Compound, Symmetry, Method, C11 [GPa], C12 [GPa], C13 [GPa], C33 [GPa], C44 [GPa], C66 [GPa]
Ba2AlMoO6, I4/mmm, r²SCAN+U, 331, 69.8, 121, 255, 107, 70.9